Relaxed structures from a DFT study of F on O's site next to Ge on Si's site in SiO2 (P3221)

They can include metastable forms and reference structures, such as a clean host or a free molecule. Learned potentials proposed many of the starting structures, and made any amorphous part.

A periodic cell (FGeO95Si47, net moment 1 μB), relaxed in r2SCAN:
144
Lattice="-12.2978 4.2601 0 -2.4596 -12.7802 0 7.3787 4.2601 10.8319" pbc="T T T"
Si -6.059 -10.518 0.019
Si -8.535 -6.268 0.03
Si -6.029 -2.033 0.024
Si -1.161 -2.021 0.009
Si -8.471 2.313 0.076
O -4.589 -10.272 0.631
O -11.99 -6.062 0.57
O -2.136 -6.053 0.63
O -9.495 -1.697 0.582
O -11.966 2.462 0.584
O -7.074 -6.032 0.665
O -4.574 -1.786 0.661
O -7.025 2.578 0.722
O -11.937 -2.446 1.144
O -2.145 -11.042 1.169
O -9.538 -6.758 1.2
O -4.606 -6.759 1.159
O -7.064 -2.516 1.169
O -2.11 -2.453 1.245
O -9.504 1.804 1.207
O -4.577 1.783 1.216
Si -3.601 -10.768 1.809
Si -11.023 -6.515 1.78
Si -6.055 -6.52 1.822
Si -1.106 -6.526 1.782
Si -8.535 -2.235 1.772
Si -10.992 2.016 1.796
Si -3.587 -2.244 1.854
Si -6.03 2.027 1.87
O -1.546 -7.957 2.385
O -9.122 -3.601 2.395
O -11.508 0.63 2.437
O -11.541 -7.883 2.458
O -6.567 -7.899 2.483
O -4.115 -3.629 2.477
O -6.572 0.634 2.471
O -1.696 0.655 2.476
O -3.506 -9.627 2.948
O -11.021 -5.349 2.898
O -8.461 -1.125 2.943
O 1.321 -1.108 2.947
O -5.988 -5.393 2.977
O -1.071 -5.409 2.954
O -3.564 -1.11 3.006
O -5.974 3.128 3.048
Si -2.535 -8.49 3.548
Si -10.089 -4.205 3.541
Si -5.069 -4.24 3.63
Si -0.161 -4.24 3.594
Si -7.532 0.01 3.613
Si -2.62 0.031 3.646
Si -10.03 4.278 3.611
Si -7.496 -8.494 3.664
O -3.402 -7.241 4.064
O -11.012 -3.051 4.184
O -6.028 -3.1 4.248
O -1.109 -3.095 4.219
O -8.483 1.153 4.234
O -8.432 -7.333 4.28
O -3.548 1.163 4.319
O 1.34 1.167 4.26
O -9.197 -4.842 4.723
O -1.676 -9.097 4.778
O -4.132 -4.832 4.8
O 0.759 -4.826 4.788
O -6.623 -0.612 4.793
O -1.671 -0.597 4.793
O -9.104 3.641 4.773
O -4.117 3.663 4.827
Si -3.629 -6.268 5.333
Si -8.605 -6.179 5.385
Si 1.261 -6.234 5.391
Si -6.102 -2 5.43
Si -1.165 -1.998 5.407
Si -8.562 2.261 5.408
Si 1.297 2.295 5.418
Si -3.635 2.28 5.486
F -7.198 -5.766 5.951
O -9.569 -1.788 6.028
O 2.764 2.514 6.048
O -2.247 -6.026 6.133
O -4.645 -1.767 6.079
O 0.294 -1.775 6.054
O -7.105 2.505 6.056
O -4.759 -6.976 6.223
O -2.187 2.518 6.157
O 0.257 -6.744 6.55
O -7.114 -2.509 6.582
O -2.17 -2.51 6.562
O 2.747 -2.523 6.573
O -4.66 1.776 6.632
O 0.307 1.814 6.6
O -7.074 6.082 6.591
Si -1.182 -6.518 7.235
Si -8.582 -2.289 7.208
Si -3.619 -2.265 7.225
Si 1.292 -2.275 7.221
Si -6.144 1.956 7.235
Si 3.751 2.011 7.225
Si -1.14 2.015 7.275
O -4.443 4.768 7.724
O 3.185 -7.933 7.84
O -6.668 0.538 7.8
O 3.243 0.608 7.837
Ge -2.947 5.706 7.849
O -1.658 -7.917 7.886
O 0.765 -3.652 7.872
O -4.118 -3.64 7.893
O -1.613 0.612 7.906
O -5.94 -5.472 8.421
O -1.095 -5.415 8.413
O 3.756 -5.444 8.389
O 1.376 -1.153 8.381
O -3.527 -1.13 8.372
O 3.783 3.103 8.416
O -6.164 2.992 8.482
O -1.064 3.132 8.454
Si 2.285 -8.54 9.038
Si -5.05 -4.285 9.045
Si -0.158 -4.266 9.047
Si -7.577 -0.048 9.004
Si -2.589 -0.005 9.038
Si 2.328 -0.018 9.016
Si -5.224 4.188 9.019
Si -0.08 4.249 9.087
O 1.365 -7.392 9.701
O -6.041 -3.17 9.658
O -1.094 -3.124 9.694
O 3.817 -3.148 9.664
O 1.4 1.122 9.681
O -3.523 1.156 9.651
O -6.117 5.328 9.728
O -0.963 5.413 9.78
O -4.148 3.656 10.118
O -4.078 -4.851 10.219
O 0.785 -4.881 10.206
O -6.621 -0.661 10.154
O -1.684 -0.626 10.223
O 3.274 -0.637 10.169
O 0.867 3.627 10.222
O 5.701 3.615 10.18
Si -6.091 -2.036 10.805
Si 3.78 -2.022 10.821
Si -3.583 2.3 10.788
